With WC, we obtain for Hg$_{2}$Ba$_{4}$CoCuO$_{8}$ (I4/mmm) (remark: doubtful: it includes the strain energy of another functional's geometry) a mixing enthalpy with respect to P4/mmm HgBa$_{2}$CuO$_{4}$ and P4/mmm HgBa$_{2}$CoO$_{4}$ of 7.190 meV per atom.